Computed values

With PBE, we obtain for Cr4TiVC4 in C2/m a volume of 10 Å³ per atom.